LAK on r²SCAN geometries gives an In atom (bonded to 4 O at 2.04 to 2.14 Å) in low-density amorphous InGaZnO₄ (4.75 g/cm³) (undefected host, quenched structure no. 4) (remark: such values missed their lab check, which had only other elements; a learned potential made the glass) a quadrupole coupling C_Q of ¹¹⁵In of 192 MHz.